compound; space group; system; functional; result
gray antimony (Sb); -; (0001) surface plane, terminated by Sb over Sb; r²SCAN+rVV10; surface energy 0.30 J/m²
GaP0.923N0.077; F-43m; random alloy; HSE06; calculated band gap 1.92 eV